Calculated properties

Al2Na2K4AsP3 (Cm, No. 8) by GGA-PBE -> mean bond length at the As site for 2-fold coordination 2.564 Å, mean bond length at the P site for 2-fold coordination 2.452 Å